In the lab, unstrained NaF (NaCl type, Fm-3m) shows a static permittivity of 4.9. We ran PBEsol on villiaumite (sodium fluoride) (biaxially strained by -0.8% in the (001) plane) and found that its εs is 5.0. When tetragonal Li2BaGeO4 [I-42m] is calculated with PBEsol, the εs is 10.1. We ran PBEsol on ScInO3 [P63/mmc] and found that its εs is 16.2. We ran PBEsol on trigonal ordered CuGa0.5In0.5O2 [P-3m1] (remark: doubtful) and found that its εs is 10.1.